cubic Al3Sc (scandium trialuminide) in Pm-3m, cubic, F_i, most stable site, F next to 3 Al and 1 Sc by r²SCAN (remark: rough, from a coarse k-mesh) => relaxation volume 12.5 Å3
amorphous Al2O3 with 7.2 OH per nm², butylphosphonic acid adsorbed, 1.11 nm² cell by r2SCAN+rVV10 (remark: one patch of a glass that a learned potential made; the slab has a lower form) => difference in cell dipole moment, after minus before adsorption (positive if its positive end points outward) 0.33 e Å, ΔE_ZPE of adsorption 0.07 eV, harmonic adsorption entropy at 250 °C and 1 bar -270 J/(mol K)